compound	system	method	remark	initial-state gallium 1s core-electron binding energy minus its mean value in the film without defects [eV]	initial-state ΔBE(Ga 1s) vs. the same atom without the defect [eV]
a-InGaZnO4 cooled at a rate of 3 × 10¹² K/s	Ga atom (bonded to 5 O; 3.89 Å from the defect) at an O vacancy (charge +2; the missing O was bonded to 1 In, 1 Ga and 2 Zn; nearest metals Ga at 1.9 Å, In at 2.1 Å, Zn at 2.5 Å, Zn at 2.5 Å and In at 3.7 Å)	DFT-r2SCAN	not checked against measurements; a learned potential made the glass; without the cell's charged background, about 0.2 eV higher per unit of positive charge; with the core hole its sign may differ	0.34	0.47
amorphous indium gallium zinc oxide with an atomic ratio of In:Ga:Zn = 2:3:1	Ga atom (bonded to 4 O; 3.69 Å from the defect) at an O vacancy (charge +2; the missing O was bonded to 1 In and 2 Ga; nearest metals In at 2.2 Å, Ga at 2.2 Å, Ga at 2.3 Å, In at 3.4 Å and Zn at 3.4 Å)	DFT-r2SCAN	not checked against measurements; a learned potential made the glass; without the cell's charged background, about 0.2 eV higher per unit of positive charge; with the core hole its sign may differ	0.19	0.21
amorphous indium gallium zinc oxide with an atomic ratio of In:Ga:Zn = 4:2:3	Ga atom (bonded to 4 O; 3.21 Å from the defect) at interstitial H (charge -1; as a hydroxyl; nearest metals Zn at 2.5 Å, In at 2.7 Å, In at 2.7 Å, In at 2.9 Å and Ga at 3.1 Å)	DFT-r2SCAN	not checked against measurements; a learned potential made the glass; it may ionize in a larger cell; metals trap two of the electrons, and in HSE06 such forms are almost never as stable as charge +1; without the cell's charged background, about 0.2 eV higher per unit of positive charge; with the core hole its sign may differ	0.28	-0.02
amorphous indium gallium zinc oxide with an atomic ratio of In:Ga:Zn = 2:1:3	Ga atom (bonded to 4 O; 3.61 Å from the defect) at an O vacancy holding two H (charge 0; as two H on metals; the missing O was bonded to 1 In and 2 Zn; nearest metals Zn at 2.2 Å, In at 2.2 Å, Zn at 2.4 Å, In at 2.9 Å and Zn at 3.2 Å)	DFT-r2SCAN	not checked against measurements; a learned potential made the glass; with the core hole its sign may differ	-0.13	0.17
amorphous indium gallium zinc oxide with an atomic ratio of In:Ga:Zn = 2:2:1	Ga atom (bonded to 5 O; 3.83 Å from the defect) at interstitial H (charge +1; as a hydroxyl; nearest metals Ga at 2.3 Å, Ga at 2.4 Å, Ga at 2.6 Å, Zn at 2.7 Å and In at 2.7 Å)	DFT-r2SCAN	not checked against measurements; a learned potential made the glass; without the cell's charged background, about 0.2 eV higher per unit of positive charge; with the core hole its sign may differ	-0.11	0.02
amorphous indium gallium zinc oxide with an atomic ratio of In:Ga:Zn = 2:1:1	Ga atom (bonded to 4 O; 2.96 Å from the defect) at interstitial H (charge -1; as a hydroxyl; nearest metals In at 2.5 Å, In at 2.7 Å, Zn at 2.7 Å, In at 2.8 Å and Ga at 3.0 Å)	DFT-r2SCAN	not checked against measurements; a learned potential made the glass; metals trap two of the electrons, and in HSE06 such forms are almost never as stable as charge +1; includes a lasting rearrangement of the glass; without the cell's charged background, about 0.2 eV higher per unit of positive charge; with the core hole its sign may differ	0.22	0.20
amorphous In-Ga-O with In:Ga = 1:1	Ga atom (bonded to 4 O; 3.26 Å from the defect) at interstitial H (charge +1; as a hydroxyl; nearest metals In at 2.6 Å, In at 2.7 Å, In at 2.7 Å, In at 3.0 Å and Ga at 3.0 Å)	DFT-r2SCAN	not checked against measurements; a learned potential made the glass; includes a lasting rearrangement of the glass; without the cell's charged background, about 0.2 eV higher per unit of positive charge; with the core hole its sign may differ	-0.34	0.06
amorphous indium gallium zinc oxide with an atomic ratio of In:Ga:Zn = 4:1:1	Ga atom (bonded to 4 O; to 5 O without the defect; 2.18 Å from the defect) at an O vacancy holding one H (charge +1; as H on metal; the missing O was bonded to 3 In and 1 Ga; nearest metals In at 2.1 Å, Ga at 2.2 Å, In at 2.3 Å, In at 2.7 Å and Zn at 3.0 Å)	DFT-r2SCAN	not checked against measurements; a learned potential made the glass; without the cell's charged background, about 0.2 eV higher per unit of positive charge; with the core hole its sign may differ	0.42	0.43
amorphous Ga-Zn oxide (Ga:Zn = 5:1)	Ga atom (bonded to 5 O; 3.91 Å from the defect) at an O vacancy (charge +2; the missing O was bonded to 1 Ga and 2 Zn; nearest metals Ga at 2.3 Å, Zn at 2.9 Å, Ga at 2.9 Å, Zn at 2.9 Å and Ga at 3.3 Å)	DFT-r2SCAN	not checked against measurements; a learned potential made the glass; without the cell's charged background, about 0.2 eV higher per unit of positive charge; with the core hole its sign may differ	-0.11	0.13
a-Ga2O3	Ga atom (bonded to 5 O; 3.86 Å from the defect) at an O vacancy holding one H (charge -1; as H on metal; the missing O was bonded to 4 Ga; nearest metals Ga at 1.2 Å, Ga at 1.5 Å, Ga at 3.2 Å, Ga at 3.4 Å and Ga at 3.4 Å)	DFT-r2SCAN	not checked against measurements; a learned potential made the glass; metals trap two of the electrons, and in HSE06 such forms are almost never as stable as charge +1; without the cell's charged background, about 0.2 eV higher per unit of positive charge; with the core hole its sign may differ	0.17	-0.07
amorphous indium gallium zinc oxide with an atomic ratio of In:Ga:Zn = 1:3:2	Ga atom (neighbours O at 1.89, 1.98, 2.06 and 2.18 Å; H at 1.65 Å; nearest metal Zn at 2.81 Å; 1.65 Å from the defect) at interstitial H (charge -1; as H on metal; nearest metals Ga at 1.6 Å, Zn at 2.0 Å, Ga at 2.6 Å, Ga at 2.9 Å and Ga at 3.0 Å)	DFT-r2SCAN	not checked against measurements; a learned potential made the glass; usually not the lowest form at this charge; without the cell's charged background, about 0.2 eV higher per unit of positive charge; with the core hole its sign may differ	0.11	-0.02
amorphous Ga-Zn-O with Ga:Zn = 2:1	Ga atom (bonded to 4 O; 3.83 Å from the defect) at an O vacancy (charge +2; the missing O was bonded to 3 Ga; nearest metals Ga at 2.2 Å, Ga at 2.2 Å, Ga at 2.8 Å, Ga at 3.3 Å and Zn at 3.4 Å)	DFT-r2SCAN	not checked against measurements; a learned potential made the glass; includes a lasting rearrangement of the glass; without the cell's charged background, about 0.2 eV higher per unit of positive charge; with the core hole its sign may differ	-0.09	0.18
amorphous indium gallium zinc oxide with an atomic ratio of In:Ga:Zn = 1:2:1	Ga atom (bonded to 4 O; 3.20 Å from the defect) at an O vacancy (charge +2; the missing O was bonded to 1 In and 2 Ga; nearest metals Ga at 2.1 Å, In at 2.4 Å, Ga at 2.5 Å, Ga at 3.2 Å and Ga at 3.4 Å)	DFT-r2SCAN	not checked against measurements; a learned potential made the glass; without the cell's charged background, about 0.2 eV higher per unit of positive charge; with the core hole its sign may differ	-0.18	0.02
amorphous Ga-Zn-O with Ga:Zn = 1:2	Ga atom (bonded to 4 O; 3.05 Å from the defect) at an O vacancy holding one H (charge -1; as H on metal; the missing O was bonded to 1 Ga and 3 Zn; nearest metals Zn at 1.5 Å, Zn at 1.6 Å, Zn at 1.8 Å, Zn at 2.0 Å and Zn at 3.3 Å)	DFT-r2SCAN	not checked against measurements; a learned potential made the glass; metals trap two of the electrons, and in HSE06 such forms are almost never as stable as charge +1; without the cell's charged background, about 0.2 eV higher per unit of positive charge; with the core hole its sign may differ	0.23	-0.17
amorphous indium gallium zinc oxide with an atomic ratio of In:Ga:Zn = 1:4:1	Ga atom (with a share of the trapped electrons; neighbours O at 1.82, 1.88 and 1.91 Å; nearest metal Ga at 2.63 Å; 1.57 Å from the defect) at an O vacancy (charge 0; the missing O was bonded to 1 In and 2 Ga; nearest metals Ga at 1.6 Å, Ga at 1.7 Å, In at 2.0 Å, Ga at 3.0 Å and Ga at 3.3 Å)	DFT-r2SCAN	not checked against measurements; a learned potential made the glass; with the core hole its sign may differ	0.42	0.21
amorphous In-Ga oxide (In:Ga = 1:2)	Ga atom (bonded to 6 O; 3.93 Å from the defect) at interstitial H (charge -1; as a hydroxyl; nearest metals Ga at 2.5 Å, In at 2.6 Å, Ga at 2.6 Å, In at 2.8 Å and Ga at 2.9 Å)	DFT-r2SCAN	not checked against measurements; a learned potential made the glass; metals trap two of the electrons, and in HSE06 such forms are almost never as stable as charge +1; includes a lasting rearrangement of the glass; without the cell's charged background, about 0.2 eV higher per unit of positive charge; with the core hole its sign may differ	-0.60	-0.03